Calculated properties

- monoclinic Al$_2$BIn$_2$P$_5$ (Cm): DFT (PBE) calculated energy band gap 0.77 eV
- rhombohedral ordered KO$_3$Br$_{0.5}$Cl$_{0.5}$ (R3m), Se atom occupying a Cl lattice site ($\mathrm{Se_{Cl}}$), 1 out of 4: DFT (PBEsol) total magnetization of the cell 1 μ_B, maximum spin magnetic moment on a single atom 0.161 μ_B
- tetragonal yttrium oxyfluoride(100) surface, d$_{slab}$ = 7.6 Å: DFT (PBEsol) surface energy γ 1.01 J m⁻²
- monoclinic BiGe$_2$Sb$_3$Te$_8$ (Pm), neutral interstitial Cu ($\mathrm{Cu_{i}}$), 28-atom simulation cell, with respect to the elemental phases: DFT-LDA (remark: doubtful: it includes the strain energy of another functional's geometry) formation energy 0.36 eV
- inverse Heusler AlCoMn$_2$(110) surface (F-43m), d$_{slab}$ = 6.0 Å: DFT (PBEsol) (remark: doubtful) work function 4.81 eV
- trigonal InN$_3$Sc$_2$ (P-3m1), Hf atom occupying a Sc lattice site ($\mathrm{Hf_{Sc}}$) (site 1 of 2), 1 out of 12: DFT (PBE) lattice constant a 3.244 Å, lattice constant c 15.85 Å, average nearest-neighbor distance at the 6-coordinate dopant site 2.225 Å, relative variation of the volume per atom 0.104 %
- Li5PCl2 (P2/m): DFT (PBE) mass per unit volume 1.537 g/cm^3, average nearest-neighbor distance 2.448 Å, lattice constant a 7.136 Å, b lattice parameter 4.128 Å, lattice constant c 10.02 Å, β (conventional cell) 91.29 degrees
- InGaAlAs3 (P3m1), (11-20) surface, 6.2 Å film: HSE06@PBE calculated lowest direct bandgap 1.213 eV
- trigonal Al$_2$Zn(10-10) surface (P-3m1), d$_{slab}$ = 7.3 Å: DFT (PBEsol) electronic DOS in a window of about ±0.2 eV centered on the Fermi energy 0.429 states/eV per atom
- trigonal ordered In$_{0.25}$Ga$_{0.75}$Se$_{0.75}$S$_{0.25}$ (P3m1), neutral Ga vacancy ($\mathrm{V_{Ga}}$) (next to 1 Ga and 3 S), biaxially strained by +2% in the (0001) plane (ordered-cell indices), supercell of 32 atoms, chemical potentials of the pure elements: PBE+D3(BJ) formation energy 2.77 eV
- orthorhombic CSi$_3$(110) surface (Imm2), d$_{slab}$ = 9.7 Å: DFT-LDA calculated energy band gap 0.00 eV
- zircon-type calcium chromate(110) surface, d$_{slab}$ = 7.8 Å: WC (remark: doubtful) calculated energy band gap 2.24 eV